Computed values

A surface Hf atom (bonded to 5 O, and to O of the adsorbate; 1.6 Å below the adsorbate-free surface's top heavy atom) beside intact adsorbed CF3COOH on hydroxylated m-HfO2(-111) with terminal and bridging OH coverages of 2.3 and 2.3 nm⁻² (θ = 0.76 nm⁻²) was studied in r2SCAN ΔSCF on r2SCAN+rVV10 geometries (remark: its lab check passed, but had no case like this; its calibration, in a metal, may not carry over; at best metastable, as a reacted form is lower; a bond of the surface opens; less sure for a transition metal in a compound), where its core-level Hf 4f7/2 binding energy (from the vacuum level of the adsorbate-free surface, calibrated to one measured line) equals 21.28 eV.